Calculated properties

r2SCAN predicts that diffusion of molybdenum in bulk copper (remark: this method missed its lab check) has a migration barrier of the pair of substitutional Mo and a vacancy on Cu sites of 0.86 eV.